Calculated properties

AmLi₂Br₆ (P-31m, #162); r²SCAN+rVV10; avg. Bader vol. (Li): 3.8 Å³; avg. Bader vol. (Am): 19.1 Å³; avg. Bader vol. (Br): 37.4 Å³
Y₂GeI₂ (R-3m, #166); r²SCAN+rVV10; Y-site V_zz: 0.197 ×10²¹ V/m²; EFG asymmetry parameter η at the Y site: 0.00; Ge-site V_zz: 0.25 ×10²¹ V/m²; EFG asymmetry parameter η at the Ge site: 0.00; Ge NQCC (absolute value): 1.19 MHz; highest zero-field quadrupole resonance frequency of the Ge nuclei: 0.198 MHz
InLa₃Sb (Fmmm, #69); r²SCAN+rVV10; ⟨q_Bader⟩(La): 1.06 e; ⟨q_Bader⟩(In): -1.54 e; ⟨q_Bader⟩(Sb): -1.64 e
C₂₄H₂₀FeN₁₀O₂ (P-1, #2); r²SCAN+rVV10; shear modulus of elasticity: 6.4 GPa; Young's modulus E: 17.1 GPa; Poisson's ratio (μ): 0.33; crystallographic density D_x: 1.52 g/cc; inverse volume compressibility: 12.3 GPa; elastic anisotropy (universal index): 20
AgCaF₃ (Pnma, #62); r2SCAN; avg. Bader vol. (Ag): 19.7 Å³; avg. Bader vol. (Ca): 11.4 Å³; avg. Bader vol. (F): 14.7 Å³
AgNa₃O₂ (Ibam, #72); HSE06; calculated E_gap: 2.28 eV
Ga₄Pt₂Zr₃ (C2/m, #12); r2SCAN; Pt–Ga nearest-neighbor distance: 2.56 Å; Zr–Ga nearest-neighbor distance: 2.81 Å
Zn₅Cu₅Y₂ (Pmmm, #47); r2SCAN; volume per atom: 15.5 Å³/atom
USrRa₂O₆ (P2₁/c, #14); HSE06; calculated E_gap: 4.17 eV
PtRh₂YB (P4/mmm, #123); r2SCAN; calculated E_g^SOC: 0.00 eV
Mg₅Li₂H₁₂ (C2/m, #12); r2SCAN; Li–H nearest-neighbor distance: 1.85 Å; Mg–H nearest-neighbor distance: 1.86 Å
SnRhMg (P4/nmm, #129); r2SCAN (remark: metallic, and in good metals electrons carry most of the heat); K/G: 2.90; longitudinal wave velocity: 4.18 km s⁻¹; transverse wave speed c_T: 2.03 km s⁻¹; Debye velocity: 2.28 km s⁻¹; T_Debye: 252 K; minimum lattice thermal conductivity κ_min: 0.63 W m-1 K-1
CsHgAsSe3 (P21/c); HSE06; calculated E_gap: 2.29 eV
Al₂MgBa₂ (C2/m, #12); r2SCAN; mean ε2 over 800–2500 nm (interband only, no Drude term): 26
SrCoIrAs2 (I-4m2); r2SCAN; shear modulus of elasticity: 32.0 GPa; Young's modulus E: 84.4 GPa; Poisson's ratio (μ): 0.32; crystallographic density D_x: 8.32 g/cc; inverse volume compressibility: 75.9 GPa; elastic anisotropy (universal index): 0.66
Ca4CuGa3 (Pmm2); r2SCAN; formation energy: -0.41 eV per atom
BeYb₂Si₃ (Fmmm, #69); r2SCAN; CIE L*: 72; CIELAB a* (+ red, − green): -1; b* coordinate in CIELAB colour space: 0.00; chroma C*: 1
Ba₃P₂S₈ (R-3m, #166); r²SCAN+rVV10; P–S nearest-neighbor distance: 2.02 Å; Ba–S nearest-neighbor distance: 3.09 Å
perovskite CrTlO₃; r²SCAN+U; Tl-site V_zz: -15.4 ×10²¹ V/m²; EFG asymmetry parameter η at the Tl site: 0.09; Cr-site V_zz: 1.52 ×10²¹ V/m²; EFG asymmetry parameter η at the Cr site: 0.16; Cr NQCC (absolute value): 5.52 MHz; highest zero-field quadrupole resonance frequency of the Cr nuclei: 2.77 MHz
CaPdSn2 (P21/m); r2SCAN; ⟨q_Bader⟩(Ca): 1.43 e; ⟨q_Bader⟩(Pd): -1.05 e; ⟨q_Bader⟩(Sn): -0.19 e
Pt₅Ge (C2/m, #12); r2SCAN; ⟨q_Bader⟩(Pt): -0.16 e; ⟨q_Bader⟩(Ge): 0.81 e
GaCoSc₄ (C2/c, #15); r2SCAN; T_C: 70 K; MFA critical temperature T_c: 89 K; T_CW: 89 K; bandwidth of spin-wave excitations: 40 meV
MoCeNaO₄ (Imma, #74); HSE06; maximum absolute site-projected moment within Mo spheres: 1.62 μ_B
SnRu₆Ta₅ (P2/m, #10); r2SCAN; formation energy: -0.37 eV per atom